DFT results

Dy$_2$Zr$_2$O$_7$ [Fd$\bar{3}$m, No. 227] by r²SCAN → volume 13.1 Å³ per atom
Co2Ge [Pnma], (013) surface by RPBE → surface energy 1.35 J/m²
BaAl$_2$Se$_4$ [Cccm, No. 66], gap: HSE06, wavelength: 589, thickness: 500 by an independent-particle absorption spectrum (r2SCAN, shifted to HSE06's gap) → computed height of the onset of absorption above the band gap 0.33 eV, refractive index at 589 nm 2.28, birefringence at 589 nm 0.080
wurtzite-stannite Cu$_2$HgSiS$_4$, point defect Pt$_\text{Cu}$ by the study of a defect (r2SCAN, against HSE06's band edges) → defect's formation energy in mid-gap, under the growth that favours it 1.90 eV
Ca23CuF48 [Cmmm] by HSE06 (remark: the magnetic order is undecided) → net magnetic moment 0.01 μB per atom
Zn15BO16 [Cm] by r2SCANh → density 5.71 g/cm³, energy above competing phases 52 meV/atom
L12 Ni$_3$Si, (2 2 1) facet, no spin by r²SCAN → work function 4.76 eV
BiCoC3O3 [I41/amd], scheme: MBD-FI, parts: molecules by HSE06+MBD-FI (on r2SCAN+rVV10's structures) → lattice energy in HSE06+MBD-FI 153.0 kJ/mol